DFT results

The (10-10) surface of NiAs-type CrSb (space group P63/mmc) (3.5 Å film) was studied in DFT-LDA (remark: doubtful: a reported test of magnetic order or of stability may not show what is said of it), where its net spin moment equals 1.57 Bohr magnetons per atom.